r2SCAN meta-GGA predicts that the (101) face of Zr4N5 [C2/m, no. 12] (terminated by Zr over Zr and 5 N) has a surface energy of 1.41 J/m2.
r2SCAN+U gives the (101) surface of Mg4NiO5 [C2/m] (ending in Mg4NiO5 over Mg4NiO5) a surface energy of 1.11 J/m2.
r2SCAN with HSE06 band edges gives a vacant phosphorus site in Ga5P3Se3 [Pmm2, no. 25] (site 1c at 0.5 0 0.75, in the growth that favours it most) (remark: further charges may be stable) a formation energy with Fermi level at valence band top (charge 0) of 2.88 eV, a formation energy with Fermi level at valence band top (charge -1) of 3.24 eV, a formation energy with Fermi level at valence band top (charge -2) of 4.70 eV and a formation energy with Fermi level at valence band top (charge -3) of 6.18 eV.
r2SCAN meta-GGA predicts that the (001) face of Cu2CdSiTeSe3 [Cm, no. 8] (terminated by half a layer of Cu over 2 Se, from the bulk band edges) has an ionization energy of 4.90 eV.
r2SCAN+rVV10 with HSE06 band edges predicts that Ti on V's site in V2O5 [Cmcm] (in equilibrium with the phases into which the crystal would decompose) has a formation energy with Fermi level at valence band top (charge +3) of -2.38 eV, a formation energy with Fermi level at valence band top (charge +2) of -1.90 eV, a formation energy with Fermi level at valence band top (charge +1) of -0.23 eV, a formation energy with Fermi level at valence band top (charge 0) of 2.30 eV and a formation energy with Fermi level at valence band top (charge -1) of 4.09 eV.
r2SCAN with HSE06 band edges gives a vacant zinc site in Mg5ZnO6 [C2/m, no. 12] (in the growth that favours it most) (remark: further charges may be stable) a formation energy with Fermi level in mid gap of 0.62 eV.
r2SCAN meta-GGA predicts that the (11-1) face of α-LiAlSi2O6 (terminated by Li over O) has a filled surface states above valence top of 1.71 eV and a tensile surface stress averaged over directions of -0.4 N/m.
DD-RSH-CAM gives lithium replacing magnesium in SrMgSbF [P4/nmm, no. 129] a transition level above valence band (0/-1) of 0.03 eV and a transition level below conduction band (0/-1) of 1.94 eV.
HSE06 hybrid DFT predicts that a vacant oxygen site in Y3BiO3 [C2/m, no. 12] (site 4i at 0.34 0 0.99) (remark: further charges may be stable) has a transition level above valence band (0/-1) of 0.41 eV, a transition level below conduction band (0/-1) of 0.30 eV, a transition level above valence band (-1/-2) of 0.47 eV and a transition level below conduction band (-1/-2) of 0.24 eV.
r2SCAN+rVV10 predicts that the (110) face of Sb2TeSe5 [Cmcm, no. 63] (terminated by 2 Se over Sb2Te) has a tensile surface stress averaged over directions of -0.1 N/m.
r2SCAN meta-GGA predicts that the (10-10) face of La9In3C2 [P-3m1, no. 164] (terminated by half a layer of LaIn over 2 La) has a work function of 2.85 eV.
HSE06 hybrid DFT gives yttrium replacing lanthanum adjacent to germanium replacing lanthanum in hexagonal lanthanum oxide a binding energy (positive if they attract) (Fermi level at the host's own trapped hole's level) of 0.04 eV, a binding energy (positive if they attract) (Fermi level at mid-gap) of 0.18 eV and a binding energy (positive if they attract) (between neutral defects) of 0.09 eV.
r2SCAN+rVV10 with HSE06 band edges predicts that interstitial S in HfS2 [R-3m] has a transition level above valence band (+2/0) of 0.53 eV, a transition level below conduction band (+2/0) of 1.29 eV, a transition level above valence band (0/-2) of 1.78 eV and a transition level below conduction band (0/-2) of 0.03 eV.
r2SCAN with HSE06 band edges gives silicon replacing gallium in Cu2ScGaO4 [P-3m1, no. 164] a transition level above valence band (+1/0) of 2.46 eV and a transition level below conduction band (+1/0) of 0.06 eV.
HSE06 hybrid DFT predicts that the hydrogen interstitial adjacent to substitutional tin in silicon (Si) has a metastable transition level above valence band (+1/0) of 0.80 eV, a metastable transition level below conduction band (+1/0) of 0.35 eV, a metastable transition level above valence band (0/-1) of 0.58 eV and a metastable transition level below conduction band (0/-1) of 0.57 eV.
RPA+ on r2SCAN's orbitals gives the silicon–vacancy pair moving on the gallium sublattice in gallium arsenide (GaAs) (q = -2) (remark: r2SCAN's gap at that k-point is only 0.20 eV in one structure, and the RPA is unsure at small gaps; this method missed its lab check) a migration barrier (in all three dimensions) of 2.46 eV.